At the HSE06 hybrid DFT level, W5Nb3 [Cmmm, #65] shows a formation energy of -0.1 eV atom⁻¹.
At the DFT (PBEsol) level, In2Co [I4/mcm, #140] shows a ρ(300 K) of 11 micro-ohm cm.
According to HSE06 hybrid DFT, Pt2Ge2TeS [P21, #4] (P = 5 GPa) has an atomic volume of 18 Å^3/atom.
According to PET-OMAD-S (machine-learned potential), Zn4CdMg3Te8 [P3m1, #156] (remark: without LO-TO splitting) has a highest Γ-point phonon frequency of 283 cm⁻¹.